Calculated properties

1. Sn₃As₄ in P4̄3m, cubic, (100) facet: r²SCAN+rVV10 ionization energy 5.05 eV
2. Ge₃Si in I4̄2d, tetragonal: DFT-r2SCAN B0 78 GPa
3. Rb₂AuPO₄ in Cc, monoclinic: DFT-r2SCAN atomic volume 20.6 A^3/atom
4. Sr6Ca2YO9 in P-31m: r²SCAN+rVV10 elastic shear modulus 68 GPa, modulus of elasticity 169 GPa
5. RbSi3As3 in Pmn21: DD-r²SCANH with spin-orbit coupling DD-r²SCANH direct–fundamental gap difference Eg,dir − Eg 0.01 eV
6. Ca₅In₆Al₉ in R3̄m, rhombohedral: DFT-r2SCAN atomic volume 22.2 A^3/atom
7. SrCaB12O8N8 in C2, temperature: 300, mass of: Sr, mass: 152.0: Boltzmann equation in r²SCAN, with Sr's mass set to 152 orientation-averaged phonon thermal conductivity at room temperature from the Boltzmann transport equation using r²SCAN and a modified mass for one element 7.93 W m⁻¹ K⁻¹, lattice thermal conductivity along the most conductive direction at room temperature (BTE, r2SCAN, atomic mass of one element changed) 17.02 W m⁻¹ K⁻¹, minimum over directions of the lattice thermal conductivity κl at room temperature from r2SCAN Boltzmann transport with mass substitution on one element 2.13 W m⁻¹ K⁻¹, ratio of maximum to minimum directional lattice thermal conductivity at room temperature from the Boltzmann transport equation with r2SCAN and an altered atomic mass for one element 8.01, r2SCAN BTE isotope-pure κph at room temperature, averaged over directions, with one element assigned a different mass 10.18 W m⁻¹ K⁻¹, mean fractional linewidth ⟨Γ/ω⟩ at room temperature from the phonon BTE (r2SCAN, one element assigned a different mass) 1.73 %
8. Al12W5N13 in I-4m2: DFT-r2SCAN intermediate-to-maximum principal plasma frequency ratio 1, α_sol (flat surface) 65 %, visible light transmittance of a film 200 nm thick 0.00 %, LSPR quality factor −ε′/ε″ (λ = 555 nm) 0.00, reflectance at 555 nm 35 %, difference in %R between polarizations (λ = 555 nm) 6 points
9. Sr2AuSi3 in Fddd: r²SCAN, with independent particles film k at 365 nm 2.28, film refractive index at 365 nm 2.86
10. wurtzite gallium monophosphide in P6₃mc, hexagonal, temperature: 900, bands: hse06, carriers: electrons, doping: 19: perturbation theory (r²SCAN) high-frequency dielectric constant used as input to AMSET 9.2
11. BaLa₂O₂F₄ in I4/mmm, tetragonal: DFT-HSE06 theoretical minimum direct band gap 6.15 eV
12. ScFeRh2 in P4/mmm: DFT-PBEsol phonon contribution to the resistivity at room temperature along the best-conducting axis 15.35 μΩ-cm, magnitude of the mean phonon-limited current spin polarization 0.00 %, maximum current spin polarization in any direction (electron–phonon scattering only) 0.00 %